Fe4Rh (I4/mmm) by r²SCAN → plasma frequency 5.65 eV, rms Fermi velocity 6.30 ×10⁵ m/s, resistivity times mean free path 11.8 ×10⁻¹⁶ Ω m², lowest plasma frequency 5.57 eV, highest plasma frequency 5.81 eV, resistivity times mean free path along best axis 10.9 ×10⁻¹⁶ Ω m²
In2GaBi (P21/m) by r²SCAN+rVV10 → plasma frequency 6.91 eV, rms Fermi velocity 10.4 ×10⁵ m/s, resistivity times mean free path 11.6 ×10⁻¹⁶ Ω m², lowest plasma frequency 6.35 eV, highest plasma frequency 7.31 eV, resistivity times mean free path along best axis 10.2 ×10⁻¹⁶ Ω m²
Ba6S2Se3Te (C2/m) by r²SCAN+rVV10 → bulk modulus 40 GPa
O3U (I4_1/amd) by r²SCAN → electrons per atom (filled shells, U 6d) 1.6, band centre from the valence band top (filled shells, U 6d) -3.15 eV, electrons per atom (filled shells, U 5f) 2.5, band centre from the valence band top (filled shells, U 5f) -1.73 eV, electrons per atom (filled shells, O 2p) 4.4, band centre from the valence band top (filled shells, O 2p) -2.21 eV
Ag(XeF2)2(PF6) (I4/mcm) by r²SCAN+rVV10 → bulk over shear modulus 2.74, longitudinal sound speed 3.45 km/s, transverse sound speed 1.71 km/s, mean sound speed 1.92 km/s, Debye temperature 230 K, minimum lattice thermal conductivity 0.62 W/(m K)
AgCaFeLaO6 (P1) by r²SCAN+U → volume 12.5 Å³ per atom
Rb2GeI2Cl2 (I4/mmm) by HSE06 → theoretical band gap 2.08 eV
Bi5O9Sr (P1) by r²SCAN+rVV10 → elastic constant (C24) -0.5 GPa, elastic constant (C25) -2.1 GPa, elastic constant (C26) -9.2 GPa, elastic constant (C34) 0.7 GPa, elastic constant (C35) -0.8 GPa, elastic constant (C36) -3.9 GPa
Ca2Li2S6U (C2/m) by r²SCAN → theoretical band gap 1.21 eV
InZnZr (C2/m) by r²SCAN → resistivity times mean free path along worst axis 22.2 ×10⁻¹⁶ Ω m²
C16H18NPS2 (P-1) by r²SCAN+rVV10 → hole mass (at 12° from a) 5.1 m_e, hole mass (at 15° from the normal to the ab plane) 14 m_e, hole mass (at 9° from the normal to the ac plane) 27 m_e
Au3CuSb4Sr2 (P-4m2) by r²SCAN+rVV10 → reflectance (450 nm) 49 %, reflectance (550 nm) 47 %, reflectance (633 nm) 45 %, reflectance (650 nm) 44 %